We ran RPBE at r2SCAN's lattice on a Li atom occupying a Ga lattice site neighboring a B atom occupying a Ga lattice site (LiGa–BGa) in gallium nitride (GaN) (C1 geometry, q = -2) (remark: further local modes may be missing) and found that its length of the shortest B–N bond at the defect center is 1.560 Å. When a N atom occupying an O lattice site neighboring a B atom occupying a Mg lattice site (NO–BMg) in magnesium oxide (MgO) (charge state -2, C_4v symmetry) is calculated with r2SCAN, the B–N bond length at the defect is 1.331 Å and the total spin magnetic moment is 0 μB. We ran PBEsol at r2SCAN's lattice on interstitial B (B_{i}) in zinc-blende BN (Cs configuration, almost C2v, q = -1) and found that its B–N bond length at the defect is 1.325 Å.